compound, space group, system, measured, theory, remark, result
Rb1 Te2 Y1, "P63/mmc, no. 194", -, -, r2SCAN, -, density 4.74 g/cm³; energy above competing phases -127 meV/atom; cohesive energy 4.01 eV/atom
As1 Be1 Ge1 P1, "Cc, no. 9", -, -, derived from a search for surface states (r²SCAN), -, share of the crystal's semilocal gap that the face keeps 57 %
As2 Ba1 O8 Ti1, "C2/m, no. 12", -, -, HSE06, -, calculated band gap 4.36 eV
Ag2 Be1 S4 Si1, "I-4, no. 82", -, -, "r²SCAN, harmonic", -, "lowest optical phonon at Γ (negative if imaginary) by r2SCAN 39 cm⁻¹; highest phonon at Γ without the LO shift by r2SCAN 522 cm⁻¹; lowest phonon among the waves that double the cell (negative if imaginary) by r2SCAN 36 cm⁻¹; most imaginary phonon (negative, or 0 if there is none) by r2SCAN 0 cm⁻¹; top of the phonon spectrum by r2SCAN 569 cm⁻¹; mean phonon frequency by r2SCAN 258 cm⁻¹"
cerium tetraboride, "P4/mbm, no. 127", -, density 5.74 g/cm³ (theoretical density), PBEsol, -, density 5.93 g/cm³; energy above competing phases -125 meV/atom; states at Fermi level 0.62 per eV per atom
Ba2 Ge1 S2 Te2, "P21/m, no. 11", -, -, r²SCAN+rVV10, -, bulk modulus 32 GPa
La5N4, I4/m, -, -, r2SCAN, -, volume 20.7 Å³ per atom
B6 F2 O11 Sr3, "P21, no. 4", -, -, r2SCAN, -, density 3.71 g/cm³; energy above competing phases -5 meV/atom; cohesive energy 6.49 eV/atom
ErRhGe, Pnma, -, -, r2SCAN, -, bulk modulus 134 GPa
Se4 Ti1 V2, "C2/m, no. 12", (20-1) facet, -, r2SCAN, -, adsorption energy of COOH by r2SCAN -0.32 eV; adsorption energy of HCOO by r2SCAN -1.72 eV; adsorption energy of COOH less that of HCOO by r2SCAN 1.395 eV
Si3 Th2, "P6/mmm, no. 191", (0001) facet, -, "the study of a molecule's splitting in DFT (r²SCAN, on a path from the gas that only a learned potential relaxed)", on the Th side of (0001), barrier to splitting gaseous H2 in r2SCAN 0 eV
zinc-blende BeS, F-43m, -, -, "r²SCAN, at 300 K with vibrations", -, volume at 300 K with vibrations by r2SCAN 14.61 Å³ per atom